First-principles data

Lu2Co2Al (Fdd2) / PBE / length of lattice vector a: 9.581 angstrom / b lattice parameter: 14.09 angstrom / lattice constant c: 5.238 angstrom
Ge3C2 (Imm2), on the lattice of Si3C2 / r2SCAN+rVV10 / density of states within about 0.2 eV of the Fermi energy: 0.118 states/eV per atom